Within r²SCAN, chalcopyrite zinc silicon diphosphide (under 2.5 GPa pressure) is found to have a relative change in volume ΔV/V0 of -2.490 %. rhombohedral AlBP2 (R3m) (under 4 GPa pressure) was studied in r²SCAN, where its relative change in volume ΔV/V0 equals -3.376 %. hexagonal aluminum(III) oxide (Al2O3) (P63/mmc) (under 8 GPa pressure) was studied in r²SCAN, where its relative change in volume ΔV/V0 equals -3.121 %. rhombohedral Pb4SSe2Te (R3m) (under 3 GPa pressure) was studied in HSE, where its relative change in volume ΔV/V0 equals -5.221 %. Within r²SCAN, tetragonal BaNi2P2 (I4/mmm) (under 3 GPa pressure) is found to have a relative change in volume ΔV/V0 of -3.358 %. Within r²SCAN, tetragonal NbPd2Al (P4/mmm) (under 4 GPa pressure) is found to have a relative change in volume ΔV/V0 of -1.998 %. scheelite-type lutetium vanadate (I41/a) (under 20 GPa pressure) was studied in HSE, where its relative change in volume ΔV/V0 equals -9.562 %. rhombohedral In2Ga2PAs3 (R3m) (under 1 GPa pressure) was studied in r²SCAN, where its relative change in volume ΔV/V0 equals -1.470 %. In2AlNSb2 (P3m1) (at 4 GPa) was studied in r²SCAN, where its relative change in volume ΔV/V0 equals -6.050 %. Within r²SCAN, CaTi2Ir2 (I4/mmm) (at 7.5 GPa) is found to have a relative change in volume ΔV/V0 of -4.839 %. LaCoAl5 (P4/mmm) (at 6 GPa) was studied in r²SCAN, where its relative change in volume ΔV/V0 equals -5.836 %. InAl2BN4 (P-42m) (at 5 GPa) was studied in r²SCAN, where its relative change in volume ΔV/V0 equals -2.189 %.